1. Pb2ZrTiO6 [R3m], Ta on Zr's site: r²SCAN with HSE06 band edges (remark: a further charge may be stable; this method missed its lab check) single stable charge state of the dopant 1 e
2. wurtzite ZnO [No. 186], Sr_Zn center: r²SCAN with HSE06 band edges single stable charge state of the dopant 0.00 e
3. InSb-I, P_Sb center: DD-RSH-CAM (remark: this method missed its lab check) single stable charge state of the dopant 0.00 e
4. zinc blende GeSi [No. 216], Zr_Ge center: DD-RSH-CAM single stable charge state of the dopant 0.00 e
5. alpha-As₂Te₃, Sb_As center, Wyckoff position 4i, 3-fold coordinated by Te, average bond length 2.67 Å: r²SCAN+rVV10 with HSE06 band edges (remark: this method missed its lab check) single stable charge state of the dopant 0.00 e
6. diamond (C), Si_C center: HSE06 single stable charge state of the dopant 0.00 e
7. cubic GaSb, P_Sb center: DD-RSH-CAM single stable charge state of the dopant 0.00 e
8. diamond cubic Si [Fd-3m], Ti on Si's site: DD-RSH-CAM (remark: this method missed its lab check) single stable charge state of the dopant 0.00 e
9. bixbyite In2O3 [Ia-3], Y on In's site, on the 24d site with 6 O neighbours at a mean 2.19 Å: r²SCAN with HSE06 band edges (remark: a further charge may be stable) single stable charge state of the dopant 0.00 e
10. anatase TiO₂, Zr_Ti center: r²SCAN with HSE06 band edges (remark: a further charge may be stable) single stable charge state of the dopant 0.00 e
11. rutile GeO₂, Ti_Ge center: r²SCAN with HSE06 band edges (remark: a further charge may be stable; this method missed its lab check) single stable charge state of the dopant 0.00 e
12. alpha-GaN, In_Ga center: DD-RSH-CAM single stable charge state of the dopant 0.00 e
13. ZB InAs, K_In center: DD-RSH-CAM (remark: a further charge may be stable; this method missed its lab check) single stable charge state of the dopant 0.00 e
14. Si2CN4 [Aea2], F on N's site, on the 8b site with 1 C neighbours at a mean 1.21 Å: HSE06 (remark: a further charge may be stable) single stable charge state of the dopant 0.00 e
15. tetragonal GeSi₃ [No. 115], Pb_Si center, ordered alloy, Wyckoff 2g, site coordination 2 Si + 2 Ge, d_avg = 2.38 Å: HSE06 (remark: this method missed its lab check) single stable charge state of the dopant 0.00 e
16. 2H-WS₂ [No. 194], Oᵢ center: DD-RSH-CAM (remark: a further charge may be stable; a lower state may be missing; this method missed its lab check) single stable charge state of the dopant 0.00 e
17. diamond-cubic Ge [Fd-3m], interstitial Ar: HSE06 (remark: a lower state may be missing; this method missed its lab check) single stable charge state of the dopant 0.00 e
18. monoclinic As2Se3 [P21/c], interstitial Na: HSE06 (remark: the carriers may be the host's own; a lower state may be missing; a further charge may be stable; this method missed its lab check) single stable charge state of the dopant 1 e
19. wurtzite CdSe [No. 186], Co_Cd center: DD-RSH-CAM (remark: this method missed its lab check) single stable charge state of the dopant 0.00 e
20. cubic Mg₃CdTe₄ [No. 215], Mn_Cd center, ordered alloy: HSE06 (remark: this method missed its lab check) single stable charge state of the dopant 0.00 e
21. rhombohedral Sb2Te3 [R-3m], W on Sb's site: HSE06 (remark: this method missed its lab check) single stable charge state of the dopant 0.00 e
22. α-GeTe [No. 160], Ptᵢ center: r²SCAN+rVV10 with HSE06 band edges (remark: a lower state may be missing; a further charge may be stable; this method missed its lab check) single stable charge state of the dopant 0.00 e
23. 3R-MoS₂ [No. 160], O_S center, substitutional site 3a, coordination number 3 with Mo ligands, mean bond length at the site 2.40 Å: r²SCAN+rVV10 with HSE06 band edges single stable charge state of the dopant 0.00 e
24. YAG (Y₃Al₅O₁₂) [No. 230], In_Al center, substitutional site 16a, coordination number 6 with O ligands, mean bond length at the site 1.92 Å: r²SCAN with HSE06 band edges single stable charge state of the dopant 0.00 e
25. 2H-WSe₂, Pdᵢ center: HSE06 (remark: a lower state may be missing; a further charge may be stable; this method missed its lab check) single stable charge state of the dopant 0.00 e
26. cubic BAs [No. 216], Sb_As center: DD-RSH-CAM single stable charge state of the dopant 0.00 e
27. rhombohedral ZnInGaO₄ [No. 160], Y_In center: r²SCAN with HSE06 band edges (remark: a further charge may be stable) single stable charge state of the dopant 0.00 e
28. tetragonal HfSiO₄ [No. 141], Kᵢ center: r²SCAN with HSE06 band edges (remark: a lower state may be missing; the carriers may be the host's own; a further charge may be stable) single stable charge state of the dopant 1 e
29. zinc blende InP, Ga_In center: HSE06 single stable charge state of the dopant 0.00 e
30. CuAu-ordered GaAlAs2 [P-4m2], Y on Al's site, an ordered alloy: HSE06 single stable charge state of the dopant 0.00 e
31. α-GeSe [No. 62], Sn_Ge center: HSE06 single stable charge state of the dopant 0.00 e
32. h-BN [P63/mmc], interstitial Ar: r²SCAN+rVV10 with HSE06 band edges (remark: a lower state may be missing) single stable charge state of the dopant 0.00 e